Computed values

Task: estimate the RPBE//rev-vdW-DF2 result for SiH₃CH₃* dissociation to SiH₂CH₃* and H* on NiSi(010) with mixed Ni/Si termination (indexed with b < a < c) (remark: not checked against measurements; a bond is so stretched that an adsorbate may be little more than its pieces).
Answer: ΔE_rxn (species adsorbed separately) -0.68 eV

Task: estimate the optB88-vdW//rev-vdW-DF2 result for CHCCHCHCC(ads) → CCHCHCC(ads) + CH(ads) on Al-terminated ZrAl3-type ZrAl₃(110) (remark: the same calculation in rev-vdW-DF2 missed its lab check).
Answer: activation energy from the adsorbed reactant 1.03 eV

Q: What does RPBE on r²SCAN geometries give for indium diffusion by exchange with a vacancy in ditantalum carbide in P-3m1 (on Ta's site, paired with a vacancy of Ta) (remark: not checked against measurements)?
A: The Eb(solute–vacancy), with Eb > 0 for attraction is 1.05 eV.

Task: estimate the RPBE result for the Mo vacancy on Si-terminated C11b MoSi2(112) (top atoms shifted to the lowest form found in the cut's own cell) (remark: the same calculation in r2SCAN missed its lab check on pure metals' adatoms; its lowest form is Si vacancy plus Mo vacancy plus Si adatom; a lower path may exist; a lower form of the defect may exist; may depend on the cell's size; this form of the face wouldn't be stable in equilibrium; may not be converged with the cell's size).
Answer: Arrhenius activation energy for diffusion (formation + migration) at right angles to [11-1], stoichiometric material at 300 °C 5.14 eV

Q: What does HSE06 ΔSCF on r²SCAN geometries give for an O atom (neighbours Zn at 1.99 Å (which has 5 O), Zn at 2.05 Å (4 O), In at 2.06 Å (4 O), Zn at 2.07 Å (5 O); 2.98 Å from the defect) at an O vacancy holding one H (charge +1; as H on metal; the missing O was bonded to 2 In and 2 Zn; nearest metals Zn at 1.9 Å, In at 2.3 Å, Zn at 2.6 Å, In at 2.7 Å and Zn at 3.1 Å) in amorphous indium-zinc oxide (1:2 In:Zn) (remark: not checked against measurements; a learned potential made the glass; without the cell's charged background, about 0.2 eV higher per unit of positive charge)?
A: The O 1s XPS binding energy shift vs. the mean over O atoms in the defect-free film is 0.15 eV.

Task: estimate the RPBE//rev-vdW-DF2 result for the reaction (CH3)2NNH2* → N(CH3)2* + NH2* on Mo(110) precovered with 10.7 NH per nm² (1.12 nm² cell) (remark: further bonds break past the saddle).
Answer: activation energy from the adsorbed reactant 1.21 eV

Q: What does DFT (r2SCAN) give for vanadium at the gallium position in zinc-blende gallium(III) antimonide (net spin 2 μB at charge 0 and 3 μB at charge -1) (remark: one charge would lose its carrier to a band; such values missed their lab check)?
A: The lattice relaxation energy in charge state 0, starting from the relaxed structure of charge state -1 is 0.11 eV, the HR factor, q = 0, starting at the q = -1 geometry is 13, the effective vibrational energy ħΩ of the charge 0 state along the 0/-1 configuration coordinate is 9 meV, the lattice relaxation energy in charge state -1, starting from the relaxed structure of charge state 0 is 0.11 eV, the HR factor, q = -1, starting at the q = 0 geometry is 12 and the effective vibrational energy ħΩ of the charge -1 state along the 0/-1 configuration coordinate is 9 meV.

Q: What does PBE0-D3(BJ)//ωB97X-D3(BJ) give for the gas-phase proton-transfer reaction GeCl₄ + PH₃ → GeCl₃PH₂ + HCl?
A: The ΔHr(T = 298 K) is 20.5 kJ/mol.